We ran LDA on a neutral S interstitial in CaSO4 (P6422) (54-atom cell) and found that its calculated widest gap in the density of states around E_F is 3.239 eV and its calculated HOMO-LUMO gap is 3.239 eV.

We ran PBEsol on neutral antisite Bi on the Ag sublattice (BiAg) in PtAgBi6 (R-3) (32-site supercell) and found that its D(E) averaged from about 0.4 eV below to about 0.4 eV above E_F is 0.517 states/eV per atom.

We ran PBEsol on an Ag-for-Mg substitution (AgMg) in alpha-Mg2C3 (1/16 substitution) (remark: doubtful: the moment doesn't fit the electron count, so bands are partly filled on this k-mesh) and found that its net spin magnetization integrated over the cell is 0.770 μB and its maximum site-projected spin moment is 0.048 μB.

When Ba4Sc3O10 (I4/mmm) is calculated with r²SCAN+D3(BJ)+SOC, the D(E) averaged from about 0.4 eV below to about 0.4 eV above E_F is 0.968 states/eV per atom.

When the (100) TaNbSn surface (I4mm) (7.0 Å thick film) is calculated with r²SCAN+SOC, the work function Φ is 3.98 eV.

When the (100) TaIr2Cu surface (I4/mmm) (7.9 Å thick film) is calculated with PBEsol, the work function Φ is 4.85 eV.

When the (111) PdIn2 surface (Fm-3m) (18.3 Å thick film) is calculated with TM, the calculated band-gap energy is 0.00 eV.

When LaAu4ZnAl2 (R-3m) is calculated with r²SCAN+D3(BJ), the D(E) averaged from about 0.4 eV below to about 0.4 eV above E_F is 0.375 states/eV per atom.